Computed values

We ran HSE06 on IrRhPt<sub>4</sub>Al<sub>6</sub> (I4/mmm, No. 139) and found that its volume per atom is 14.1 A^3/atom.

When Pb<sub>2</sub>SnBr<sub>6</sub> (R-3m, No. 166) (at 4 GPa) is calculated with r2SCAN+rVV10, the length of lattice vector a is 4.184 angstrom, the cell parameter along the c axis is 53.49 angstrom, the ρ is 6.219 g/cm³, the mean nearest-neighbour distance is 2.959 angstrom, the d<sub>min</sub>(Br–first shell) is 2.931 angstrom and the longest Br bond length in the first coordination shell is 2.974 angstrom.

When Ba3BeN2Se (P4/mmm) is calculated with PBEsol, the volume per atom is 24.7 A^3/atom.

When Cu2ZnGeSe4 (I-4) is calculated with PBEsol, the G<sub>H</sub> is 29.49 GPa, the aggregate Young's modulus Y (VRH) is 77.54 GPa, the C11 is 94.47 GPa, the C12 is 57.54 GPa, the C13 is 57.56 GPa and the C33 is 93.67 GPa.

When Na<sub>2</sub>LaBiTeS<sub>3</sub> (Pm, No. 6) (+1% uniaxial strain along [001]) is calculated with GW (G₀W₀@r2SCAN), the calculated min. direct gap is 2.966 eV.

When Pb<sub>3</sub>S<sub>2</sub>Se (C2/c, No. 15) is calculated with HISS+SOC (remark: doubtful), the CBM effective mass is 0.08 mₑ.

When Na2LiAg3C6 (R32) (+2.25% uniaxial strain along [11-20], other dimensions held) is calculated with PBEsol+D3, the calculated min. direct gap is 2.172 eV.

When α-titanium (P6<sub>3</sub>/mmc, No. 194) is calculated with r2SCAN, the basal-plane ρλ is 13.04 10⁻¹⁶ Ω m² and the ρλ along the c-axis is 10.40 10⁻¹⁶ Ω m².

We ran PET-OMat-S (machine-learned potential) on CrMn2Pt (P4/mmm) and found that its G<sub>H</sub> is 106.3 GPa, its aggregate Young's modulus Y (VRH) is 246.2 GPa, its C11 is 218.0 GPa, its C12 is 38.74 GPa, its C13 is 82.40 GPa and its C33 is 247.6 GPa.

When LiBaSb (P-6m2, No. 187) is calculated with PET-MAD-S 1.6 (machine-learned potential), the G<sub>H</sub> is 21.52 GPa, the aggregate Young's modulus Y (VRH) is 52.10 GPa, the C11 is 67.37 GPa, the C12 is 16.44 GPa, the C13 is 10.75 GPa and the C33 is 60.46 GPa.

We ran PBEsol+DMFT on Mo2C (P-3m1) (on the lattice of Ta2C) and found that its largest local d moment surviving at long times in the paramagnet is 0.063 μB, its largest equal-time local magnetic moment of any d shell is 1.769 μB and its effective mass enhancement is 1.117.

We ran HSE06 on AgAl<sub>2</sub>Se<sub>3</sub>I (Cm, No. 8) (remark: doubtful: it includes the strain energy of another functional's geometry) and found that its E<sub>form</sub> is -0.83 eV per atom.